DFT results

| Formula | Space group | Case | Functional | Result | measured |
|---|---|---|---|---|---|
| hexagonal Cu2Nb | P6422, hexagonal | at 4.5 gigapascals | PBE | lattice constant a 4.574 Å; lattice constant c 6.959 Å; density 8.693 g/cm³; mean distance to the nearest neighbour 2.573 Å; shortest distance from Nb to its first shell of neighbours 2.618 Å; longest distance from Nb to its first shell of neighbours 2.685 Å | - |
| rhombohedral NaNbO3 | R3m, rhombohedral | - | PBE | lattice constant a 5.634 Å; lattice constant c 6.971 Å; density 4.261 g/cm³; mean distance to the nearest neighbour 2.025 Å; shortest distance from Na to its first shell of neighbours 2.558 Å; longest distance from Na to its first shell of neighbours 2.558 Å | NaNbO3 (lueshite, Pbcm): density 4.44 g/cm³ |